Computed values

1. AlTeAt (space group P-1): PET-MAD-S 1.6+D3(BJ) (machine-learned potential) volume per atom 36.2 Å3/atom
2. Bi2CsF7 (space group #65): DFT-r2SCAN (remark: doubtful) CBM effective mass 0.63 m_e
3. BrCsHI (space group #6): PET-MAD-S 1.6 (machine-learned potential) lowest ω_opt(Γ) (< 0 if imaginary) 33.06 cm^-1
4. Na2TeI6 (space group P-31m): r²SCAN+D3(BJ) (remark: doubtful: two programs disagree under rVV10) CBM effective mass 0.75 m_e
5. BaCa2O3 (space group #71): DFT-PBEsol harmonic mean of the directional hole effective masses 0.876 m_e, Voigt–Reuss–Hill shear modulus 37.28 GPa, VRH-averaged elastic modulus E 97.78 GPa, Poisson's ratio (Voigt–Reuss–Hill average) 0.311, speed of sound (longitudinal, polycrystalline) 5.538 km s⁻¹
6. alpha′-Ag3In (space group Pm-3m): BEEF-vdW DOS within ~0.2 eV of E_F 0.324 states/eV per atom, ⟨v_F⟩ 11.77 10⁵ m/s
7. F6FeFr (space group #148): DFT-r2SCAN (remark: without LO-TO splitting) ω_max(Γ) 676 cm^-1
8. C4Ta2TiV (space group #10): DFT-r2SCAN formation energy -0.79 eV atom⁻¹
9. BaCdIn3 (space group I4mm): DFT-PBEsol K_0 42 GPa
10. Ga2IrSc (space group #63), at p = 1.5 GPa: DFT-HSE06 volume per atom 16.6 Å3/atom
11. AlGaN4Y2 (space group #156): PBEsol on HSE06 bands+SOC electron mobility averaged over all directions at 300 K 382.3 cm²/(V s), μ_e in the basal plane at 300 K 475.5 cm²/(V s), mobility of electrons parallel to the c axis at T = 300 K 196.1 cm²/(V s)
12. IrMo7 (space group #139): DFT-PBEsol elastic constant C33 423.6 GPa, elastic constant C44 115.1 GPa, Poisson's ratio (Voigt–Reuss–Hill average) 0.325, speed of sound (longitudinal, polycrystalline) 6.112 km s⁻¹, v_t (polycrystal) 3.115 km s⁻¹, Debye temperature (elastic) 419.7 K